Simulation summary

At the RPBE at r2SCAN's lattice level, Ca on Zr's site next to interstitial H in monoclinic ZrO2 in P21/c (charge -1, C1 symmetry) shows a d(H–O) at the defect of 0.999 Å and a H...O separation between the hydrogen of the defect and the closest acceptor it points towards of 1.727 Å.